First-principles data

According to HSE06 with spin–orbit coupling, free holes in zircon-type yttrium vanadate has a S at carrier concentration 1e+18 cm⁻³ and T = 600 K of 811 μV K⁻¹, a S at carrier concentration 1e+19 cm⁻³ and T = 600 K of 613 μV K⁻¹, a S at carrier concentration 1e+20 cm⁻³ and T = 600 K of 415 μV K⁻¹ and a S at carrier concentration 1e+21 cm⁻³ and T = 600 K of 228 μV K⁻¹.